Calculated properties

When Sc3Al (P63/mmc) is calculated with r2SCAN, from the optical spectrum, the ωp,intra is 2.70 eV.

When Cs4Rb2O (P21/m, #11) is calculated with r2SCAN, from the optical spectrum, the ωp,intra is 1.49 eV.

We ran r2SCAN+rVV10, from the optical spectrum on V5GaC2 (Immm, #71) and found that its ωp,intra is 3.23 eV.

When ScRhGe (Pnma, #62) is calculated with r2SCAN, from the optical spectrum, the ωp,intra is 2.64 eV.

We ran r2SCAN, from the optical spectrum on D019 YAl3 (P63/mmc) (wavelength: 633, thickness: 10) and found that its ωp,intra is 4.44 eV.

When CdSbAs (R3m, #160) is calculated with r2SCAN, from the optical spectrum, the ωp,intra is 6.27 eV.

We ran r2SCAN, from the optical spectrum on ScCoSn (Pnma, #62) and found that its ωp,intra is 1.46 eV.

We ran r2SCAN+rVV10, from the optical spectrum on Bi2InTe4 (R-3m, #166) and found that its ωp,intra is 2.59 eV.